At the rVV10 level, sodium tin bromide (NaSnBr3) [Cmc21] shows a min. optical phonon freq. at Γ (imag. as negative) of 28.43 cm^-1.

According to r²SCAN, the ZnRhRuTi (110) surface [F-43m] (8.5 Å slab) has a mean nearest-neighbor separation of 2.520 Å, a slab thickness d between the centres of the outermost atoms of 6.708 Å and a shortest interatomic distance d_min of 2.482 Å.

According to HSE, a neutral niobium monovacancy in aluminum niobate (AlNbO4) [F-43m] (supercell of 24 atoms) (remark: doubtful: the run may have ended in a false, metastable or unconverged electronic or spin state) has a theoretical width of the largest electronic gap close to E_F of 1.662 eV, a theoretical electronic gap between occupied and empty levels of 0.272 eV and a highest spin moment of any atom of 0.964 μB.

At the r²SCAN+rVV10 level, an isolated sheet of CrLiBr4 [P2/m] (number of layers: 2) shows an E_vac − E_VBM of 6.71 eV.

According to HSE, filled beta-Mn-type Pd2Mo3N has a DOS near E_F (about ±0.4 eV) of 0.373 states/eV per atom.

At the GGA-PBEsol level, gold at the arsenic position in niobium arsenide (NbAs) [I41md] (substituted fraction x = 1/18) shows a theoretical electronic gap between occupied and empty levels of 0.000 eV.

At the HSE level, the (001) surface of Cs2PuO2Cl4 [C2/m] (17.7 Å film) shows a net magnetic moment μ of 0.22 μB/atom.

At the r²SCAN level, germanium at the aluminum position in AlAgSSe [I212121] (substituted fraction x = 1/8) shows a substitutional energy of 3.10 eV.

According to GGA-PBEsol, the YGeBi (001) surface [Cmcm] (8.3 Å slab) has a work function Φ of 3.75 eV.

According to r²SCAN, HgCd3MgTe5 [Cm] has an electron effective mass m* of 0.10 m0.

According to HSE, In3GaAl4SbAs7 [Pm] has a ΔE_f of -0.44 eV/atom.

At the r²SCAN level, a (100)-cut slab of SnNiSc (t ≈ 10 Å, outermost Sn atoms replaced with In) shows a work function Φ of 4.15 eV.

According to GGA-PBEsol, gadolinium at the lead position in clausthalite (lead selenide) (substituted fraction x = 1/16) (remark: doubtful) has a net μ_spin per cell of 6.875 μB and a highest spin moment of any atom of 6.877 μB.

At the HSE level, a neutral Li vacancy in LiRuBi2O6 [P21/c] (40-atom cell, from the pure elements) (remark: not the ground state; doubtful: it includes the strain energy of another functional's geometry) shows a formation energy E_f of 4.15 eV.

At the OFR2 level, Mo3V [Fm-3m] (remark: doubtful: it includes the strain energy of another functional's geometry) shows a ΔE_f of -0.10 eV/atom.

At the HSE level, a neutral Sc vacancy (site 2 of 2) in Sc3TiN4 [Cmmm] (32-atom cell, from the pure elements) (remark: doubtful: it includes the strain energy of another functional's geometry) shows a formation energy E_f of 5.61 eV.